DFT results

Formula & Space group & Theory & Result \\
\hline
cubic scandium aluminum fluoride ScAlF$_{6}$ & No. 225 & r2SCAN & electron effective mass m* 13.00 m0 \\
monoclinic BaAg$_{2}$SiSe$_{3}$S & No. 8 & r2SCAN+rVV10 & Se 4p-band center vs. VBM (occupied states) -3.41 eV; number of electrons in occupied 3p states per S atom 4.9; S 3p-band center vs. VBM (occupied states) -3.84 eV \\
YScPt4Ga2 & P-6m2 & r2SCAN & volume per atom 17.9 Å^3/atom \\
KCaVCl6 & P-31c & r2SCAN+U+rVV10 & volume per atom 28.0 Å^3/atom \\
rhombohedral indium titanium selenide InTi$_{3}$Se$_{6}$ & No. 148 & r2SCAN+rVV10 & In 5s projected DOS at the Fermi level (states/eV per In atom) 0.048; In 5p projected DOS at the Fermi level (states/eV per In atom) 0.14; Ti 3d projected DOS at the Fermi level (states/eV per Ti atom) 1.09; Se 4p projected DOS at the Fermi level (states/eV per Se atom) 0.090 \\
monoclinic BiMoO$_{4}$F & No. 12 & r2SCAN & number of electrons in occupied 2p states per O atom 4.8; O 2p-band center vs. VBM (occupied states) -2.22 eV; number of electrons in occupied 2p states per F atom 5.6; F 2p-band center vs. VBM (occupied states) -2.69 eV \\
monoclinic lithium gallium osmium oxide Li$_{4}$GaOsO$_{6}$ & No. 5 & HSE06 & calculated bandgap 2.74 eV \\
alpha-NiS & P63/mmc & r2SCAN & m$_{e}$* (DOS) 2.9 m0; effective DOS N$_{c}$ (T = 300 K) 1.3e+20 cm^-3; energy separation to the next conduction band of the same spin 0.12 eV; hole eff. mass 0.85 m0; valence-band density-of-states effective mass 1.6 m0; valence band effective density of states N$_{v}$ at 300 K 5e+19 cm^-3 \\